Calculated properties

At the HSE06-D3(BJ)//r²SCAN+rVV10 with a CCSD(T) cluster correction level, the etch step H(g) → H (on its neighbour Si), with the surface's Si-Si parted (the first reaction of H• near the Ge-Si dimer bond of (*Ge)2(*SiH)GeH) on Si0.5Ge0.5(100) (2×1) reconstruction with one H on each atom of the dimers (1.22 nm² slab cell) (remark: not checked against measurements; one random arrangement of the alloy) shows a reaction energy relative to the separated reactants of -0.95 eV.